DFT results

formula & space group & theory & remark & formation enthalpy [eV atom⁻¹] \\
\hline
Al3CuFe2 & #123 & LDA & doubtful: it includes the strain energy of another functional's geometry & -0.41 \\